Simulation summary

compound, space group, case, functional, remark, result
GaCuSi2O6, "R3, no. 146", -2% biaxial strain in the (0001) plane, LDA, doubtful, reciprocal of the direction-averaged inverse hole effective mass 4.811 m0
Al3GaP2Sb2, "Amm2, no. 38", "-3% uniaxial strain along [001], other dimensions held", optB88-vdW, -, reciprocal of the direction-averaged inverse hole effective mass 0.212 m0
AlInCu2S2Se2, "P1, no. 1", at 4.5 GPa, GGA-PBEsol, -, reciprocal of the direction-averaged inverse hole effective mass 0.403 m0
Ge2H12B2N2, "P21/c, no. 14", at 3 GPa, LAK, -, reciprocal of the direction-averaged inverse hole effective mass 1.355 m0
KPF6, "R-3, no. 148", +1.8% shear strain between [0001] and [11-20], r²SCAN, doubtful: the cell may not be fully relaxed, reciprocal of the direction-averaged inverse hole effective mass 6.374 m0
Li2GeO3, "Imm2, no. 44", -, r²SCAN, -, reciprocal of the direction-averaged inverse hole effective mass 2.193 m0
PbCdTl2S4, "I-42m, no. 121", -, r²SCAN, -, reciprocal of the direction-averaged inverse hole effective mass 0.583 m0; VRH shear modulus G 12.65 GPa; isotropic Young's modulus in the Voigt–Reuss–Hill (VRH) scheme 33.22 GPa; C11 47.50 GPa; C12 16.10 GPa
Na2Cs4SbP, "P-6m2, no. 187", -, GGA-PBEsol, -, reciprocal of the direction-averaged inverse hole effective mass 2.374 m0; VRH shear modulus G 7.14 GPa; isotropic Young's modulus in the Voigt–Reuss–Hill (VRH) scheme 18.05 GPa; C11 24.85 GPa; C12 11.32 GPa
YNbO4, P-4m2, -, TPSS, -, reciprocal of the direction-averaged inverse hole effective mass 1.320 m0
alpha-PbO2-type SnO2, "Pbcn, no. 60", "-4.5% biaxial strain in the (100) plane, other dimensions held", GGA-PBEsol, -, reciprocal of the direction-averaged inverse hole effective mass 1.479 m0; median optical transition energy 9.435 eV; E_strained − E_unstrained 65.10 meV per atom; mean in-plane normal stress in the tension-positive convention -20.21 GPa
Zn4Li10O9, "P42/nmc, no. 137", +0.5% biaxial strain in the (001) plane, r2SCAN+D3(BJ)-ATM, -, reciprocal of the direction-averaged inverse hole effective mass 1.939 m0; E_strained − E_unstrained 0.290 meV per atom; mean in-plane normal stress in the tension-positive convention 0.995 GPa
CdBr3, "C2, no. 5", -, TASK, -, reciprocal of the direction-averaged inverse hole effective mass 2.238 m0
tetragonal BiOBr, "P4/nmm, no. 129", "-4.5% biaxial strain in the (001) plane, other dimensions held", PBEsol+D3(BJ), -, reciprocal of the direction-averaged inverse hole effective mass 0.952 m0
Si3Ge4, "C2/m, no. 12", -, r²SCAN, -, reciprocal of the direction-averaged inverse hole effective mass 0.147 m0
CH6BF4N3, "R3m, no. 160", at 6 GPa, PBEsol+D3(BJ), -, reciprocal of the direction-averaged inverse hole effective mass 2.594 m0
SnRb2H5F, "I4mm, no. 107", -, SCAN, -, reciprocal of the direction-averaged inverse hole effective mass 1.145 m0
Zn4HgMg3Se8, "P3m1, no. 156", -, r²SCAN, -, reciprocal of the direction-averaged inverse hole effective mass 0.411 m0
ZrNAt, "Pmmn, no. 59", -, rev-vdW-DF2, -, reciprocal of the direction-averaged inverse hole effective mass 0.283 m0; VRH shear modulus G 25.32 GPa; isotropic Young's modulus in the Voigt–Reuss–Hill (VRH) scheme 62.38 GPa; VRH Poisson's ratio 0.232
BiInZn3Se6, "R3, no. 146", on the lattice of Zn3TlInSe6, vdW-DF2, -, reciprocal of the direction-averaged inverse hole effective mass 0.673 m0
Sc4InN5, "I4/m, no. 87", -0.75% biaxial strain in the (001) plane, r²SCAN, -, reciprocal of the direction-averaged inverse hole effective mass 0.458 m0; E_strained − E_unstrained 1.924 meV per atom; mean in-plane normal stress in the tension-positive convention -3.239 GPa
RhCsS2, "R-3m, no. 166", -, GGA-PBEsol, -, reciprocal of the direction-averaged inverse hole effective mass 0.977 m0; VRH shear modulus G 39.76 GPa; isotropic Young's modulus in the Voigt–Reuss–Hill (VRH) scheme 100.8 GPa; C11 150.9 GPa; C12 45.95 GPa
Sc2SrBaF10, "C2, no. 5", -, GGA-PBEsol, doubtful, reciprocal of the direction-averaged inverse hole effective mass 8.274 m0
C14H12Cl6Si2, "P-1, no. 2", -, HSE06+D3, doubtful, reciprocal of the direction-averaged inverse hole effective mass 4.690 m0
Ag2Cs4AsSb, "Amm2, no. 38", -, mTASK, -, reciprocal of the direction-averaged inverse hole effective mass 1.859 m0